{"formula": "H at an interstitial site in amorphous In-Zn oxide (In:Zn = 1:3 at. ratio)", "case": "no. of sampled sites that can trap electrons: 28, Fermi level position: CBM", "xc": "r2SCAN meta-GGA", "remark": "a learned potential made the glass", "share of sites whose stable charge is +1 [%]": 100}